AlCuTeSe (space group Cc, #9) by r2SCAN+rVV10, quasi-harmonic to first order -> r2SCAN average linear TEC in the range 300–1000 K 8.9 ×10⁻⁶ K⁻¹, thermal pressure coefficient αK_T at 300 K calculated with r²SCAN 1.62 MPa/K, Grüneisen parameter γ at 300 K (r2SCAN+vdW) 1.015, mean linear thermal expansion coefficient at 300 K from r2SCAN 8.3 ×10⁻⁶ K⁻¹
Ti₂Ge (space group P-62m, #189) by r2SCAN+rVV10, quasi-harmonic to first order -> r2SCAN average linear TEC in the range 300–1000 K 8.9 ×10⁻⁶ K⁻¹, thermal pressure coefficient αK_T at 300 K calculated with r²SCAN 3.41 MPa/K, thermodynamic Gruneisen parameter γth at T = 300 K from the r2SCAN meta-GGA 1.45, mean linear thermal expansion coefficient at 300 K from r2SCAN 8.1 ×10⁻⁶ K⁻¹